Q: What does transition-state theory on ωB97M-V//r²SCAN+rVV10 give for the reaction O-Hf(MeCp)2(OMe)* + H2O → O-Hf(MeCp)2(OH)* + MeOH (co-reactant's ligand exchange; following O-H* + Hf(MeCp)2Me(OMe) → O-Hf(MeCp)2(OMe)* + CH4; the grafted Hf is bonded to one O of the surface) on α-cristobalite SiO2(101) with 4.9 single silanols per nm² (1.63 nm² cell) (remark: r2SCAN+rVV10 missed its lab check on barriers; a higher saddle may lie on the way)?
A: The log10 of the rate constant of crossing the barrier in s⁻¹ (from the adsorbed state, 300 °C) is -0.2 and the log10 of the rate constant of crossing the barrier in s⁻¹ (from the adsorbed state, 400 °C) is 1.6.

Q: What does transition-state theory on rev-vdW-DF2//r²SCAN+rVV10 give for the reaction H* + H* → H2(g) (recombinative desorption) at neighbouring atoms of two dimers in one row (Ge-H and Ge-H) on H-covered Ge0.875Sn0.125(001) 2×1 surface, epitaxially strained by −1.9% to match Ge (2.56 nm² cell) (remark: r2SCAN+rVV10 missed its lab check on barriers; one random arrangement of the alloy)?
A: The log10 of the rate constant of crossing the barrier in s⁻¹ (300 °C) is 3.9, the log10 of the rate constant of crossing the barrier in s⁻¹ (400 °C) is 5.3 and the log10 of the rate constant of crossing the barrier in s⁻¹ (500 °C) is 6.4.